Computed values

According to r²SCAN+U, orthorhombic Li₃CoF₆ [Pna2₁, No. 33] has a D_calc of 3.26 g/cm^3 and a signed distance to the hull of all other phases (positive above) of 2 meV/atom. According to r²SCAN+D4, monoclinic MoO₃·H₂O [P2₁, No. 4] has a theoretical direct band gap of 2.26 eV. At the PBEsol level, C15 ThMg₂ shows a coherence length ξ of the defect-free superconductor of 260 nm, a λ⟨ω²⟩ of 73 meV², a superconducting gap anisotropy on the Fermi surface of 51 %, a clean-limit London penetration depth of 67 nm and an ω_ln of 7.0 meV. According to r2SCAN, rhombohedral Y₅Ac₄Rh₃Au₃ [R3, No. 146] has a transport spin polarisation P_t (negative for minority spin) of 0.0 %, a ħω_p (minimum over directions) of 1.53 eV, a maximum plasma frequency over all directions of 1.57 eV, a ρ_0λ of 36.5 10⁻¹⁶ Ω m², a best-axis resistivity scaling figure of merit ρ_0 × λ of 36.2 10⁻¹⁶ Ω m² and a ρ_0λ along the worst transport axis of 37.2 10⁻¹⁶ Ω m². At the PBEsol, with HSE06's band energies level, cubic Ra₂AuBi [Fm3̄m, No. 225] (carriers: holes) shows a mobility of holes along the most favourable axis, computed using full matrix elements of 140 cm²/Vs, a weighted hole mobility μ_w,h of 210 cm²/Vs, a hole momentum relaxation time of 25 fs, a thermopower magnitude at a hole density of 10¹⁸ cm⁻³ from the same model of 490 uV/K, an acoustic-phonon share of the inverse hole mobility 1/μ_h (nearest 5%) of 10 % and a hole density-of-states effective mass (HSE06 bands) of 1.30 mₑ. At the LDA level, orthorhombic RbTi₂SbO₆ [Amm2, No. 38] shows a heat of formation of -2.73 eV per atom. At the r2SCAN level, rhombohedral BiBO₃ [R3m, No. 160] shows a D_calc of 7.20 g/cm^3, a signed distance to the hull of all other phases (positive above) of 44 meV/atom and a cohesive energy per atom of 5.31 eV per atom. According to HSE06, trigonal LiZr₃O₅N [P3m1, No. 156] has a heat of formation of -2.88 eV per atom. According to r2SCAN, hexagonal HfZrN₂Se [P6̄m2, No. 187] (temperature: 300) has a lattice contribution to the thermal conductivity at 300 K, maximized over direction (Boltzmann equation, r2SCAN functional) of 16.99 W/(m K), a r2SCAN-BTE orientationally averaged lattice thermal conductivity at 300 K in the isotopically pure limit of 13.78 W/(m K), a 4ph scattering rate Γ_4ph normalised by the total rate for heat-carrying modes at 300 K (BTE with r2SCAN force constants) of 5 % and a phonon mean free path at 50% cumulative lattice thermal conductivity at 300 K (BTE, r2SCAN) of 33.8 nm. According to PBEsol, BaSi4 [I4/mmm] has a heat of formation of -0.20 eV per atom. According to r2SCAN, perovskite CsCaH₃ has an atomic volume of 19.5 A^3/atom. According to HSE06, monoclinic WSeBr₄ [P2₁, No. 4] has a theoretical bandgap of 2.02 eV. At the r2SCAN level, RbGeAsI6 [R3] shows an atomic volume of 48.4 A^3/atom. According to a learned potential, on a structure that the potential relaxed and DFT didn't, rhombohedral LaScS₂ [R3̄m, No. 166] has a volume of the MLFF-optimized structure without DFT optimization of 20.77 A^3/atom, a MLIP formation energy (MLIP-relaxed structure, no DFT relaxation) of -2.224 eV per atom and a machine-learned force field energy above the hull of competing phases (MLFF-optimised geometry, not optimised by DFT) of 31 meV/atom. According to r2SCAN, cubic RaPbO₃ [Pm3̄m, No. 221] has an atomic volume of 16.3 A^3/atom. According to rev-vdW-DF2, orthorhombic GeCl₂ [Pnma, No. 62] has an atomic volume of 24.9 A^3/atom. According to r2SCAN, hexagonal ThRuSb [P6̄2m, No. 189] has a D_calc of 11.23 g/cm^3, a signed distance to the hull of all other phases (positive above) of -26 meV/atom, a cohesive energy per atom of 5.70 eV per atom and a DOS(E_F) of 0.46 per eV per atom. According to PBEsol, dolomite-type BaSn(BO₃)₂ has a heat of formation of -2.46 eV per atom. At the r2SCAN level, orthorhombic BaBiAuO₂ [Cmcm, No. 63] shows a D_calc of 8.39 g/cm^3, a signed distance to the hull of all other phases (positive above) of 118 meV/atom and a cohesive energy per atom of 4.20 eV per atom. According to r²SCAN+rVV10, orthorhombic CdIn₂SnTe₄ [I222, No. 23] has a D_calc of 6.68 g/cm^3, a signed distance to the hull of all other phases (positive above) of 124 meV/atom, a cohesive energy per atom of 2.81 eV per atom and a DOS(E_F) of 0.06 per eV per atom. According to Boltzmann equation in r²SCAN, trigonal SmMgCuAs₂ [P3m1, No. 156] (temperature: 300) has a κ_l,avg (300 K, phonon BTE, r2SCAN) of 1.75 W/(m K), a κ_lat along the lowest-conductivity axis (T = 300 K, r²SCAN) of 0.83 W/(m K), a r2SCAN anisotropy ratio (max/min) of the lattice thermal conductivity κ_L at 300 K of 2.7, a mean phonon Γ/ω (r2SCAN, 300 K) of 5.5 % and a fractional contribution of intermode tunnelling to κ_ph at T = 300 K from the phonon Boltzmann equation in r2SCAN of 6 %. According to strained cells' stresses (r²SCAN), rhombohedral CaHgO₂ [R3̄m, No. 166] (temperature: 300, bands: hse06, carriers: holes, doping: 19) has a longitudinal elastic stiffness given to AMSET of 99 GPa. According to HSE06, tetragonal Rb₂PtCl₄F₂ [I4/mmm, No. 139] has a theoretical bandgap of 3.22 eV. According to r2SCAN, trigonal Rh₂Sn₃ [P3̄m1, No. 164] has an atomic volume of 19.6 A^3/atom. At the r2SCAN level, cubic PdBeSi [F4̄3m, No. 216] shows an atomic volume of 14.2 A^3/atom. At the r²SCAN+rVV10 level, orthorhombic Na₂SiP₂ [Ibam, No. 72] (remark: without LO-TO splitting) shows a highest-frequency Γ mode without LO–TO splitting of 505 cm-1. At the r2SCAN level, trigonal Sn₃O(PO₄)F [P3, No. 143] shows an atomic volume of 16.9 A^3/atom. According to isotropic Eliashberg theory in r²SCAN, hexagonal DyPd₂Ga₃ [P6/mmm, No. 191] has a superconducting critical temperature T_c from the isotropic Eliashberg equations of 1.6 K. At the phonons alone in r²SCAN, at 300 K level, Mg2Pd5Zn3 [Pmmm] shows an electron λ_mfp (300 K, r2SCAN) of 31.1 nm. At the r2SCAN level, monoclinic TiRh₆Ir₃ [C2/m, No. 12] shows a heat of formation of -0.28 eV per atom. According to PBEsol, cubic RuRhAl₂ [Fm3̄m, No. 225] has a ρ(300 K) of 2.8 μΩ cm. At the r2SCAN level, rhombohedral CaYH₃F [R3m, No. 160] shows a heat of formation of -1.54 eV per atom.